Simulation summary

* NbMo (Pm-3m), (110) surface, 11.3 Å film: WC (remark: doubtful: it includes the strain energy of another functional's geometry) surface energy per unit area 2.9 J/m²